Computed values

r2SCAN+D4 predicts that Fr4Na4Te3Se (I4mm) (remark: doubtful: it includes the strain energy of another functional's geometry) has a mixing enthalpy with respect to P4/nmm FrNaTe and P4/nmm FrNaSe of 7.448 meV atom⁻¹.

hybrid DFT (HSE06) gives Fr4Na4TeSe3 (I4mm) (remark: doubtful: it includes the strain energy of another functional's geometry) a mixing enthalpy with respect to P4/nmm FrNaTe and P4/nmm FrNaSe of 8.295 meV atom⁻¹.